Relaxed structures from a DFT study of these cases:
- an O vacancy with added H near the interface of amorphous Al2O3 on amorphous SiO2
- an O vacancy near the interface of amorphous Al2O3 on amorphous SiO2

They can include metastable forms and reference structures, such as a clean host or a free molecule. Learned potentials proposed many of the starting structures, and made any amorphous part.

A periodic cell (Al52HO147Si35, charge +2, net moment 1 μB), relaxed in r2SCAN:
235
Lattice="11 0 0 0 11 0 0 0 24.3453" pbc="T T T"
Al 2.49 7.878 0.048
Al 2.703 2.938 0.245
O 3.037 6.194 0.205
Si 7.067 7.084 0.197
O 4.032 8.833 0.296
Si 8.885 4.96 0.427
O 1.189 2.08 0.549
O 2.358 10.718 0.63
Al 6.501 0.266 0.686
Al 5.972 4.492 0.651
Al 0.58 0.42 0.902
Al 10.706 2.879 0.964
Al 9.817 7.624 1.145
O 8.028 8.09 1.103
O 7.674 4.141 1.215
O 6.082 6.252 1.226
O 9.883 1.372 1.314
Al 3.799 10.179 1.537
O 9.524 5.913 1.63
O 2.728 4.053 1.738
O 1.895 7.725 1.711
O 5.111 0.351 1.822
Al 2.381 5.914 1.961
O 7.641 10.67 2.031
O 5.46 3.882 2.209
Al 8.613 1.135 2.492
O 10.935 3.631 2.525
O 10.481 8.416 2.515
Al 7.409 8.982 2.638
O 0.635 10.706 2.566
O 5.804 8.359 2.822
Al 1.251 8.991 2.815
Al 5.457 6.661 2.891
Al 3.917 3.756 3.016
Al 7.153 3.995 3.05
O 7.161 2.078 3.113
Al 10.236 5.183 3.074
O 3.076 9.791 3.089
O 3.759 6.088 3.151
Al 5.636 1.156 3.36
O 1.224 5.534 3.387
O 8.757 4.241 3.789
O 4.337 2.214 3.855
Al 1.1 3.608 3.87
O 6.373 5.523 3.943
Al 0.313 0.655 4.002
O 9.615 1.269 3.96
O 8.33 8.543 4.038
O 1.553 1.891 4.12
O 9.926 6.341 4.3
Al 10.117 8.058 4.321
O 2.772 3.976 4.472
O 0.933 8.469 4.485
O 5.498 10.853 4.576
Al 3.834 10.146 4.651
Al 2.789 5.783 4.816
Al 3.106 2.17 5.174
Al 9.38 2.458 5.3
O 10.904 3.499 5.293
Al 9 5.283 5.414
O 0.236 10.759 5.526
O 2.984 0.386 5.639
O 3.453 8.723 5.626
O 4.283 5.659 5.736
Al 6.101 5.976 5.744
Al 7.801 8.277 5.779
O 7.86 6.46 5.995
Al 1.742 8.292 6.023
O 8.433 3.694 6.149
O 5.97 7.78 6.091
O 7.899 10.102 6.094
Al 6.421 0.062 6.189
O 1.87 6.566 6.219
O 9.756 8.412 6.156
O 6.54 1.732 6.43
Al 9.627 10.454 6.455
O 9.567 1.319 6.629
Al 1.57 0.06 6.674
O 3.519 2.896 6.745
O 10.223 5.574 6.719
Al 4.623 8.523 6.948
Al 10.932 4.034 7.017
O 6.041 4.6 6.95
Al 7.072 3.192 7.126
Al 4.286 4.574 7.25
O 5.495 10.038 7.22
O 1.599 9.438 7.433
O 1.551 4.24 7.583
O 1.245 1.461 7.664
Al 9.8 6.947 7.748
Al 1.831 5.938 8.036
O 10.014 10.576 8.191
Al 10.482 1.376 8.31
Al 2.475 2.808 8.252
O 3.613 5.98 8.263
O 10.114 3.182 8.351
O 8.701 8.183 8.531
O 0.397 6.927 8.599
O 3.925 8.825 8.572
O 8.629 5.745 8.744
O 7.315 3.313 8.917
O 4.224 3.705 8.972
Al 5.628 9.708 9
Al 2.335 9.346 9.125
Al 8.926 4.093 9.33
Al 8.861 9.776 9.264
O 7.252 10.481 9.3
Al 7.655 7.06 9.409
O 6.15 8.009 9.618
O 5 0.27 9.665
Al 5.812 3.714 9.827
O 1.902 2.741 9.915
O 1.847 5.417 9.913
O 2.332 10.886 9.969
Al 3.773 5.398 10.069
O 10.791 1.138 10.159
O 5.641 5.374 10.342
O 1.856 8.149 10.426
Al 6.623 0.757 10.495
Al 0.658 6.75 10.46
Al 1.517 1.289 10.835
O 8.246 1.367 10.883
O 9.72 4.247 10.874
O 9.444 10.002 10.862
O 5.863 2.508 11.117
O 7.712 6.836 11.143
O 10.218 7.413 11.116
Al 3.986 10.941 11.062
Si 9.596 0.552 11.194
Al 1.546 4.039 11.176
O 3.976 6.856 11.184
Al 5.829 7.057 11.258
O 3.291 4.19 11.654
Si 2.977 8.046 11.677
O 3.801 9.367 11.7
O 5.775 0.027 11.911
O 2.979 1.004 12.063
O 0.954 5.528 12.135
Si 9.001 7.201 12.125
O 0.918 2.585 12.191
O 7.543 4.066 12.259
Si 9.112 4.403 12.378
Si 6.372 3.058 12.621
O 10.175 0.797 12.683
O 5.977 7.836 12.829
O 9.239 5.869 13.007
O 2.167 7.649 13.005
O 8.545 8.368 13.128
Si 10.774 2.164 13.325
O 5.247 3.982 13.332
Si 3.637 4.058 13.259
O 9.757 3.384 13.425
Si 6.048 0.319 13.485
O 6.782 1.781 13.524
Si 1.607 6.196 13.493
Si 3.18 1.125 13.703
Si 7.063 8.502 13.817
O 3.088 2.712 13.989
O 2.874 5.288 13.983
O 6.862 10.107 14.113
O 4.592 0.51 14.155
O 2.059 0.243 14.434
O 0.531 6.412 14.647
O 0.151 1.848 14.852
O 7.084 7.817 15.277
Si 1.02 0.702 15.598
Si 10.965 6.562 16.151
O 0.186 10.462 16.159
O 9.796 5.477 16.449
O 10.365 8.045 16.419
O 1.841 1.354 16.801
Si 6.9 7.913 16.872
O 1.2 6.313 17.155
O 5.429 7.355 17.236
Si 10.69 9.387 17.264
O 7.095 9.483 17.35
O 8.141 1.235 17.649
O 1.798 3.8 17.61
O 7.83 6.799 17.591
Si 8.844 5.562 17.768
O 3.231 8.381 17.945
O 8.176 4.066 17.977
Si 1.932 2.283 18.097
O 9.457 10.008 18.086
Si 7.981 10.636 18.124
Si 1.923 5.303 18.171
O 3.474 5.757 18.248
Si 4.26 7.179 18.292
O 0.74 9.016 18.427
Si 8.025 2.573 18.627
O 3.364 2.037 18.82
O 9.771 6.067 19.01
Si 2.222 9.047 19.004
O 0.805 1.842 19.203
O 2.638 10.566 19.253
O 6.583 2.338 19.368
O 1.193 5.312 19.63
O 7.341 10.808 19.623
O 9.132 2.492 19.836
Si 3.379 0.831 19.901
O 4.771 7.337 19.852
O 4.868 0.427 20.248
Si 6.374 0.97 20.232
Si 10.76 5.767 20.248
O 2.38 8.181 20.384
Si 0.857 1.403 20.774
O 0.105 0.017 21.132
O 9.922 4.71 21.128
Si 3.74 7.626 21.064
O 2.44 1.274 21.176
Si 9.64 3.155 21.228
O 0.09 6.895 21.333
O 0.053 2.485 21.667
O 6.616 1.267 21.792
O 3.554 6.306 22.009
O 4.326 8.833 22.02
O 9.99 8.986 22.214
O 8.519 2.936 22.386
Si 10.264 10.55 22.444
O 8.865 0.327 22.629
Si 0.067 7.845 22.614
Si 7.824 1.538 22.798
O 1.573 8.318 23.037
O 2.572 4.016 23.228
Si 3.575 5.254 23.237
O 6.195 7.763 23.422
Si 5.14 8.984 23.375
O 5.064 4.71 23.589
O 8.006 5.962 23.844
O 5.909 10.301 23.765
O 0.06 10.646 23.831
O 10.521 7.216 24.009
H 2.403 10.661 24.009
O 10.04 4.043 24.25
O 7.254 1.634 24.327

A periodic cell (Al52HO147Si35, charge +2, net moment 1 μB), relaxed in r2SCAN:
235
Lattice="11 0 0 0 11 0 0 0 24.3453" pbc="T T T"
Al 5.383 0.952 0.07
Al 2.459 2.762 0.159
O 2.939 6.343 0.243
Si 7.073 7.377 0.238
O 0.912 1.943 0.343
O 3.942 9.002 0.294
Si 8.883 5.207 0.42
Al 5.993 4.729 0.619
Al 10.511 2.94 0.81
Al 0.109 0.471 0.986
O 7.673 4.353 1.175
O 6.048 6.489 1.202
Al 9.859 7.797 1.189
O 8.062 8.323 1.176
O 9.609 1.455 1.264
O 1.822 8.064 1.603
O 5.098 0.327 1.733
O 9.55 6.075 1.659
O 2.748 3.31 1.815
Al 4.408 9.682 1.938
Al 2.369 6.409 1.997
O 5.459 4.066 2.141
O 10.909 3.555 2.391
O 5.701 8.598 2.648
O 10.485 8.613 2.574
O 0.696 10.916 2.555
Al 8.532 1.288 2.652
O 7.504 10.874 2.734
Al 7.446 9.142 2.753
Al 4.092 3.444 2.936
O 1.246 5.47 2.934
Al 5.442 6.796 2.91
Al 1.283 9.212 2.865
Al 7.188 4.154 3.038
Al 10.325 5.179 3.019
O 7.15 2.311 3.14
O 3.135 9.824 3.146
Al 1.504 3.611 3.186
O 3.69 6.519 3.203
Al 5.904 0.967 3.298
O 8.797 4.426 3.708
O 4.513 2.043 3.878
O 6.377 5.664 3.913
O 9.673 1.381 3.989
O 8.277 8.344 4.03
Al 0.379 0.851 4.054
O 1.665 2.034 4.08
O 2.986 4.084 4.239
O 10.215 6.314 4.335
Al 10.175 8.048 4.321
O 1.02 8.514 4.473
O 5.534 10.766 4.617
Al 3.847 10.209 4.747
Al 3.01 5.808 4.84
Al 3.19 2.202 5.143
Al 9.434 2.424 5.427
O 10.858 3.455 5.382
Al 9.172 5.234 5.388
O 0.291 10.853 5.513
O 2.998 0.445 5.681
O 3.525 8.733 5.665
O 4.428 5.665 5.782
Al 6.239 5.96 5.777
Al 7.891 8.237 5.807
O 8.001 6.415 5.981
Al 1.812 8.273 6.013
O 8.381 3.676 6.065
O 9.824 8.496 6.078
O 7.939 10.069 6.088
Al 6.464 0.022 6.215
O 1.968 6.537 6.189
O 6.079 7.742 6.161
Al 9.676 10.41 6.45
O 6.535 1.682 6.517
Al 1.598 0.065 6.702
O 9.537 1.254 6.716
O 3.548 2.966 6.701
O 10.291 5.534 6.787
Al 0.013 3.983 7.037
O 6.126 4.609 7.025
Al 4.695 8.481 6.975
Al 7.107 3.158 7.135
Al 4.37 4.573 7.276
O 5.546 10.001 7.257
O 1.645 9.425 7.428
O 1.605 4.226 7.641
O 1.285 1.454 7.706
Al 9.843 6.81 7.877
Al 1.891 5.917 8.044
O 10.096 10.504 8.2
Al 10.516 1.329 8.335
Al 2.536 2.799 8.259
O 3.67 5.957 8.285
O 10.152 3.138 8.367
O 8.753 8.116 8.526
O 0.464 6.897 8.639
O 3.97 8.787 8.596
O 8.67 5.681 8.81
O 7.363 3.256 8.94
O 4.274 3.66 8.974
Al 5.679 9.67 9.022
Al 2.378 9.317 9.126
Al 8.929 9.719 9.265
O 7.314 10.418 9.33
Al 8.97 4.015 9.363
Al 7.681 7.013 9.421
O 6.187 7.963 9.628
O 5.059 0.231 9.69
Al 5.86 3.667 9.837
O 1.967 2.708 9.933
O 1.915 5.39 9.943
O 2.39 10.851 9.986
Al 3.821 5.367 10.085
O 10.842 1.094 10.18
O 5.684 5.33 10.357
Al 6.682 0.708 10.509
Al 0.726 6.716 10.496
O 1.905 8.129 10.451
Al 1.571 1.254 10.84
O 8.301 1.32 10.904
O 9.773 4.19 10.901
O 9.504 9.951 10.871
O 5.913 2.468 11.137
O 10.267 7.365 11.132
Al 4.034 10.905 11.078
Si 9.65 0.5 11.209
Al 1.605 4 11.187
O 4.021 6.826 11.198
O 7.754 6.803 11.157
Al 5.868 7.019 11.26
O 3.348 4.149 11.678
Si 3.028 8.02 11.695
O 3.846 9.342 11.743
O 5.832 10.987 11.931
O 3.028 0.967 12.087
Si 9.045 7.159 12.137
O 0.967 2.55 12.202
O 1.007 5.485 12.151
O 7.589 4.029 12.28
Si 9.159 4.361 12.397
Si 6.423 3.014 12.638
O 10.228 0.753 12.7
O 6.004 7.819 12.812
O 9.284 5.829 13.022
O 2.219 7.608 13.022
O 8.58 8.32 13.149
Si 10.822 2.129 13.328
Si 3.691 4.013 13.28
O 9.8 3.343 13.448
O 5.299 3.931 13.362
Si 6.101 0.279 13.502
O 6.841 1.74 13.544
Si 1.668 6.15 13.502
Si 3.232 1.087 13.724
Si 7.087 8.46 13.81
O 3.133 2.673 14.016
O 2.932 5.248 14.004
O 6.907 10.062 14.138
O 4.647 0.478 14.176
O 2.123 0.203 14.476
O 0.583 6.353 14.649
O 0.21 1.82 14.855
O 7.044 7.725 15.246
Si 1.029 0.639 15.59
Si 10.967 6.481 16.127
O 0.151 10.389 16.063
O 9.784 5.4 16.382
O 10.369 7.963 16.39
Si 6.873 7.821 16.837
O 1.771 1.233 16.877
O 1.164 6.212 17.173
Si 10.688 9.327 17.192
O 5.413 7.269 17.259
O 7.091 9.397 17.283
O 7.801 6.696 17.535
O 8.182 1.151 17.603
O 1.747 3.693 17.709
Si 8.841 5.485 17.705
O 8.214 3.977 17.946
O 3.26 8.358 17.958
O 9.454 9.918 18.033
Si 7.981 10.546 18.048
Si 1.893 2.167 18.161
Si 1.876 5.221 18.21
O 3.424 5.692 18.254
Si 4.234 7.104 18.305
O 0.764 9.026 18.349
Si 8.045 2.485 18.583
O 3.345 1.913 18.844
O 9.767 6.04 18.923
Si 2.205 8.97 19.005
O 0.816 1.686 19.306
O 6.572 2.245 19.261
O 2.624 10.445 19.462
O 7.306 10.7 19.529
O 1.137 5.266 19.669
O 9.104 2.393 19.845
O 4.703 7.217 19.885
Si 3.382 0.755 19.969
Si 6.4 0.892 20.152
Si 10.678 5.737 20.213
O 4.882 0.394 20.312
O 2.268 7.988 20.308
Si 0.883 1.402 20.908
O 9.777 4.688 21.037
Si 3.603 7.455 21.049
Si 9.607 3.127 21.208
O 2.497 1.295 21.273
O 10.915 6.874 21.311
O 0.155 0.073 21.466
O 6.785 1.207 21.661
O 0.081 2.585 21.653
O 3.359 6.15 21.985
O 4.134 8.629 22.055
O 9.876 9.003 22.192
O 8.559 2.895 22.425
Si 10.951 7.841 22.574
Si 10.208 10.501 22.651
Si 7.778 1.548 22.848
O 1.474 8.321 22.889
O 8.877 0.362 22.956
H 3.602 1.493 22.988
Si 3.416 5.278 23.337
Si 4.977 9.156 23.285
O 5.409 10.651 23.308
O 2.376 4.075 23.408
O 6.251 8.187 23.512
O 4.914 4.763 23.661
O 3.787 1.696 23.933
O 7.963 6.221 23.863
O 10.464 7.283 24.02
O 10.952 10.331 24.102
O 6.88 1.797 24.188
O 9.972 4.233 24.182
Al 2.405 8.075 24.273

A periodic cell (Al52HO147Si35, charge +1), relaxed in r2SCAN:
235
Lattice="11 0 0 0 11 0 0 0 24.3453" pbc="T T T"
Al 2.432 2.931 0.063
Al 4.181 0.494 0.199
Si 7.158 7.366 0.2
O 0.953 2.033 0.275
Al 6.207 3.768 0.287
O 3.171 6.127 0.334
O 2.517 10.726 0.328
Si 8.948 5.222 0.368
O 4.199 8.824 0.37
Al 0.875 0.349 0.791
Al 10.456 2.876 0.801
O 7.758 4.331 1.091
O 9.428 1.586 1.192
O 6.143 6.596 1.159
Al 9.904 7.822 1.18
O 8.142 8.35 1.171
O 1.916 8.191 1.526
O 9.575 6.097 1.634
O 2.782 3.329 1.744
O 4.923 0.201 1.8
Al 2.436 6.498 1.831
O 5.538 3.912 1.958
Al 4.459 9.487 2.068
O 10.965 3.565 2.359
O 0.803 10.933 2.534
Al 8.507 1.266 2.575
O 10.566 8.575 2.589
Al 7.5 9.113 2.719
O 7.445 10.851 2.703
Al 4.159 3.447 2.831
O 1.32 5.539 2.826
Al 5.492 6.713 2.76
O 5.775 8.538 2.801
Al 7.204 4.129 2.898
Al 10.354 5.173 2.94
Al 1.317 9.212 2.888
O 7.136 2.281 3.138
Al 1.571 3.676 3.073
O 3.728 6.584 3.133
Al 5.884 0.935 3.228
O 3.16 9.722 3.229
O 8.799 4.425 3.63
O 4.501 2.046 3.818
O 6.311 5.556 3.845
O 9.638 1.339 3.949
Al 0.366 0.904 3.963
O 1.658 2.104 4.027
O 8.367 8.347 4.009
O 3.061 4.128 4.137
O 10.276 6.253 4.306
Al 10.22 7.985 4.304
O 1.018 8.531 4.504
O 5.536 10.796 4.627
Al 3.058 5.851 4.713
Al 3.864 10.235 4.772
Al 3.177 2.248 5.066
Al 9.181 5.162 5.306
Al 9.386 2.372 5.386
O 10.81 3.385 5.395
O 0.262 10.88 5.45
O 2.976 0.487 5.639
Al 6.228 5.915 5.7
Al 7.891 8.194 5.744
O 3.554 8.742 5.67
O 4.4 5.732 5.785
O 8.001 6.362 5.885
O 8.331 3.639 5.999
Al 1.853 8.291 6
O 7.968 10.03 6.035
O 1.973 6.538 6.09
O 6.111 7.711 6.11
O 9.828 8.347 6.129
Al 6.494 0.008 6.191
Al 9.678 10.424 6.415
Al 1.564 0.116 6.635
O 6.524 1.649 6.583
O 3.455 3.025 6.639
O 9.49 1.231 6.706
O 10.274 5.49 6.731
Al 4.742 8.455 6.929
Al 10.947 3.933 7.034
O 6.08 4.586 6.968
Al 7.09 3.155 7.122
Al 4.326 4.576 7.248
O 5.591 9.964 7.226
O 1.665 9.482 7.371
Al 9.809 6.909 7.633
O 1.252 1.464 7.694
O 1.514 4.23 7.689
Al 1.823 5.933 7.864
O 10.105 10.478 8.157
Al 10.486 1.312 8.334
Al 2.497 2.821 8.267
O 3.541 5.889 8.312
O 10.086 3.102 8.359
O 0.458 6.986 8.445
O 8.737 8.126 8.482
O 3.989 8.752 8.539
O 8.694 5.701 8.74
O 7.332 3.304 8.925
O 4.23 3.599 8.922
Al 2.423 9.383 9.039
Al 5.69 9.631 8.99
Al 8.911 9.718 9.207
Al 8.951 4.047 9.346
O 7.304 10.414 9.285
Al 7.726 7.008 9.402
O 6.206 7.931 9.601
O 5.032 0.138 9.697
Al 5.801 3.651 9.808
O 1.902 2.729 9.944
O 2.411 10.874 9.96
Al 3.695 5.356 10.136
O 1.744 5.462 10.127
O 10.818 1.032 10.165
Al 0.666 6.889 10.239
O 1.878 8.216 10.317
O 5.586 5.297 10.359
Al 6.65 0.669 10.493
Al 1.56 1.241 10.833
O 9.491 9.875 10.816
O 8.28 1.246 10.889
O 9.796 4.157 10.874
O 5.892 2.417 11.082
O 7.753 6.742 11.13
O 3.986 6.878 11.125
O 10.283 7.258 11.146
Al 4.019 10.85 11.113
Si 9.628 0.422 11.192
Al 5.843 6.981 11.218
Al 1.485 3.964 11.27
Si 2.919 7.995 11.635
O 3.301 4.165 11.659
O 3.686 9.335 11.862
O 5.799 10.935 11.922
O 3.05 0.972 12.083
Si 9.034 7.077 12.136
O 0.918 2.373 12.203
O 7.594 3.983 12.176
Si 9.175 4.289 12.373
Si 6.429 2.98 12.573
O 0.889 4.992 12.576
O 10.161 0.62 12.704
O 1.978 7.401 12.782
O 6.003 7.786 12.774
O 9.25 5.752 13.031
O 8.573 8.256 13.13
Si 10.761 1.999 13.326
O 5.309 3.9 13.291
Si 3.7 4.045 13.258
O 9.714 3.197 13.403
Si 6.092 0.262 13.486
O 6.854 1.711 13.483
Si 1.629 5.999 13.57
Si 3.23 1.12 13.72
Si 7.077 8.427 13.79
O 3.115 2.712 13.99
O 3.068 5.329 14.018
O 6.9 10.035 14.1
O 4.655 0.517 14.174
O 2.142 0.242 14.513
O 0.683 6.403 14.79
O 0.124 1.717 14.865
O 7.027 7.736 15.248
Si 1.047 0.644 15.644
Si 0.01 6.509 16.239
O 0.264 10.367 16.204
O 9.823 5.425 16.464
O 10.381 7.983 16.487
Si 6.872 7.846 16.848
O 1.774 1.351 16.878
O 1.176 6.251 17.315
O 5.408 7.283 17.255
Si 10.711 9.328 17.317
O 7.111 9.423 17.294
O 7.816 6.736 17.55
O 8.194 1.189 17.657
Si 8.846 5.52 17.764
O 1.67 3.726 17.857
O 8.181 4.022 17.962
O 3.224 8.311 17.975
O 9.456 9.959 18.099
Si 7.975 10.581 18.095
Si 1.82 2.18 18.242
Si 4.25 7.102 18.334
Si 1.871 5.246 18.352
O 3.438 5.683 18.361
O 0.732 8.967 18.511
Si 8.023 2.536 18.623
O 3.254 1.941 18.957
O 9.745 6.059 19.009
Si 2.222 8.927 19.075
O 0.719 1.591 19.314
O 6.539 2.28 19.265
O 2.646 10.423 19.428
O 7.253 10.741 19.552
O 1.121 5.322 19.798
O 9.076 2.514 19.886
O 4.802 7.277 19.874
Si 3.311 0.74 20.042
Si 6.345 0.941 20.18
O 4.832 0.432 20.345
Si 10.66 5.816 20.322
O 2.381 7.978 20.389
Si 0.765 1.396 20.942
Si 3.756 7.485 21.1
O 9.738 4.793 21.169
O 2.35 1.167 21.317
Si 9.606 3.21 21.263
O 10.94 7.006 21.354
O 10.863 0.224 21.593
O 0.123 2.721 21.595
O 6.731 1.291 21.673
O 3.63 6.197 22.046
O 4.279 8.696 22.064
O 9.815 9.041 22.329
O 8.608 2.857 22.486
Si 0.014 7.965 22.632
Si 9.989 10.566 22.805
Si 7.644 1.623 22.927
O 1.517 8.549 22.89
O 8.588 0.309 23.125
O 2.592 4.079 23.203
Si 5.131 9.168 23.314
Si 3.671 5.272 23.375
O 5.196 10.75 23.384
O 6.497 8.347 23.467
O 5.141 4.632 23.606
O 8.131 6.296 23.807
O 6.695 2.159 24.134
O 10.648 7.339 24.076
H 3.828 2.019 24.16
O 10.087 4.266 24.186
O 10.795 10.424 24.215
Al 2.384 8.923 24.3

A periodic cell (Al52HO147Si35, net moment 1 μB), relaxed in r2SCAN:
235
Lattice="11 0 0 0 11 0 0 0 24.3453" pbc="T T T"
Al 2.596 2.503 0.116
Al 2.138 8.746 0.084
O 0.888 1.935 0.226
Si 7.009 7.495 0.295
O 3.88 9.207 0.264
Si 8.832 5.277 0.417
O 3.028 6.03 0.386
Al 5.938 4.859 0.626
Al 10.496 2.916 0.71
O 1.758 10.338 0.801
Al 0.214 0.364 0.881
O 9.622 1.47 1.232
O 7.613 4.44 1.171
O 5.988 6.589 1.232
Al 9.808 7.849 1.159
O 8.04 8.37 1.243
Al 3.454 10.704 1.393
O 5.042 0.555 1.645
O 9.532 6.117 1.654
O 1.827 8 1.66
O 2.747 3.232 1.772
Al 2.421 6.405 1.948
O 5.423 4.15 2.133
O 10.914 3.594 2.301
O 10.507 8.614 2.511
Al 8.523 1.305 2.576
O 0.378 0.004 2.667
Al 1.237 9.375 2.727
O 7.46 10.906 2.703
Al 7.42 9.162 2.832
Al 4.095 3.396 2.859
Al 7.174 4.176 3.006
Al 10.353 5.202 2.962
O 1.3 5.458 2.957
Al 5.447 6.843 2.973
O 3.017 10.148 3.047
O 7.123 2.346 3.062
Al 1.525 3.604 3.06
O 5.859 8.492 3.069
Al 5.91 0.963 3.206
O 3.702 6.518 3.222
O 8.802 4.457 3.682
O 4.506 2.04 3.86
O 9.51 1.433 4.045
O 6.362 5.627 3.962
Al 0.24 0.98 4.081
O 1.613 2.086 4.062
O 8.438 8.469 4.069
O 3.027 4.063 4.191
O 10.238 6.333 4.299
Al 10.233 8.078 4.265
O 0.999 8.664 4.411
Al 3.865 10.314 4.574
O 5.56 10.854 4.613
Al 3.031 5.79 4.742
Al 3.159 2.264 5.093
Al 9.16 5.249 5.325
Al 9.316 2.404 5.502
O 10.809 3.311 5.476
O 3.562 8.825 5.516
O 0.21 10.947 5.548
O 2.997 0.499 5.634
O 4.379 5.719 5.822
Al 6.22 5.972 5.785
Al 7.894 8.257 5.766
Al 1.866 8.369 5.873
O 8.016 6.44 5.986
O 8.323 3.733 6.071
O 1.967 6.613 6.053
O 7.957 10.071 6.104
Al 6.484 0.075 6.174
O 6.099 7.759 6.16
O 9.857 8.39 6.176
Al 9.671 10.439 6.483
Al 1.592 0.144 6.636
O 6.548 1.724 6.557
O 3.458 3.032 6.686
O 10.304 5.524 6.718
O 9.424 1.253 6.817
Al 4.712 8.589 6.83
Al 10.936 3.956 7.068
O 6.074 4.653 7.066
Al 7.076 3.216 7.172
O 5.577 10.055 7.228
Al 4.311 4.598 7.293
O 1.695 9.485 7.323
Al 9.81 6.959 7.601
O 1.259 1.473 7.727
O 1.511 4.274 7.698
Al 1.808 5.992 7.79
O 10.13 10.483 8.216
Al 2.477 2.846 8.278
O 3.492 5.901 8.341
Al 10.487 1.327 8.368
O 10.105 3.131 8.411
O 0.452 6.99 8.46
O 8.753 8.137 8.525
O 3.995 8.76 8.479
O 8.701 5.707 8.755
O 7.329 3.311 8.973
O 4.219 3.629 8.973
Al 2.423 9.371 8.998
Al 5.702 9.622 8.969
Al 8.925 9.724 9.248
O 7.313 10.409 9.304
Al 8.951 4.065 9.377
Al 7.736 7.014 9.42
O 6.212 7.939 9.634
O 5.042 0.123 9.703
Al 5.795 3.656 9.853
O 2.409 10.857 9.945
O 1.891 2.742 9.957
Al 3.673 5.355 10.148
O 10.814 1.036 10.203
O 1.728 5.461 10.219
Al 0.661 6.886 10.246
O 1.884 8.216 10.301
O 5.585 5.298 10.404
Al 6.653 0.649 10.511
Al 1.567 1.238 10.82
O 8.275 1.239 10.927
O 9.771 4.16 10.917
O 9.487 9.875 10.867
O 5.892 2.403 11.114
O 3.989 6.888 11.12
Al 4.013 10.828 11.093
Si 9.627 0.424 11.232
O 7.764 6.749 11.153
Al 5.843 6.977 11.236
O 10.301 7.258 11.199
Al 1.488 3.96 11.307
Si 2.912 7.993 11.624
O 3.308 4.149 11.69
O 3.662 9.338 11.885
O 5.803 10.9 11.933
O 3.08 0.998 12.034
O 0.925 2.356 12.215
O 7.582 3.967 12.247
Si 9.037 7.074 12.171
Si 9.162 4.284 12.416
Si 6.424 2.946 12.611
O 10.153 0.626 12.747
O 0.894 4.937 12.656
O 1.982 7.37 12.765
O 5.991 7.737 12.822
O 9.245 5.749 13.069
O 8.553 8.23 13.191
Si 10.775 2.006 13.347
O 5.301 3.849 13.344
Si 3.697 4.017 13.285
O 9.72 3.195 13.44
Si 6.069 0.223 13.5
O 6.841 1.666 13.514
Si 1.655 5.984 13.584
Si 3.211 1.096 13.674
Si 7.051 8.386 13.845
O 3.09 2.678 14
O 3.092 5.314 14.047
O 6.855 9.995 14.144
O 4.619 0.485 14.166
O 2.078 0.173 14.354
O 0.738 6.441 14.805
O 0.167 1.741 14.885
O 6.985 7.714 15.319
Si 1.069 0.584 15.56
O 0.208 10.364 16.132
Si 0.077 6.468 16.258
O 9.869 5.404 16.433
O 10.476 7.94 16.558
O 1.963 1.189 16.742
Si 6.886 7.775 16.93
O 1.225 6.096 17.316
Si 10.75 9.34 17.304
O 5.47 7.142 17.402
O 7.103 9.35 17.405
O 8.221 1.109 17.571
O 7.897 6.689 17.573
O 1.66 3.535 17.771
Si 8.92 5.463 17.751
O 8.287 3.951 17.902
O 3.164 8 17.924
Si 1.914 1.993 18.125
O 9.478 9.902 18.105
Si 8.004 10.538 18.123
Si 1.911 5.039 18.306
O 3.493 5.422 18.322
Si 4.24 6.877 18.387
Si 8.09 2.462 18.531
O 0.839 9.124 18.461
O 3.332 1.849 18.894
O 9.819 5.947 19.019
Si 2.317 8.858 18.984
O 0.818 1.269 19.113
O 6.58 2.286 19.125
O 3.07 10.258 19.151
O 7.356 10.808 19.602
O 9.127 2.335 19.803
O 1.175 5.105 19.755
Si 3.458 0.601 19.924
O 4.649 7.085 19.959
Si 6.432 1.039 20.165
Si 10.724 5.585 20.314
O 4.96 0.474 20.387
O 2.302 8.031 20.38
Si 0.857 1.154 20.754
O 9.763 4.547 21.106
O 2.404 0.833 21.154
Si 9.79 2.959 21.16
Si 3.603 7.44 21.165
O 0.363 2.59 21.281
O 10.857 0.101 21.436
O 0.055 6.665 21.433
O 6.798 1.657 21.596
O 4.24 8.655 22.039
O 9.911 8.822 22
O 3.284 6.158 22.087
O 9.082 2.404 22.507
Si 9.922 10.334 22.53
Si 0.002 7.771 22.578
O 8.408 10.894 22.57
Si 7.844 1.391 22.778
O 1.469 8.361 22.922
O 5.232 10.871 23.229
O 2.628 3.828 23.338
Si 4.918 9.325 23.318
Si 3.471 5.194 23.392
O 5.067 4.874 23.534
O 6.247 8.443 23.644
O 7.906 6.338 23.906
O 10.445 7.301 24.021
O 10.439 10.332 24.057
O 7.117 1.676 24.186
H 4.488 2.455 24.18
O 9.876 4.266 24.166
Al 5.466 1.172 24.342
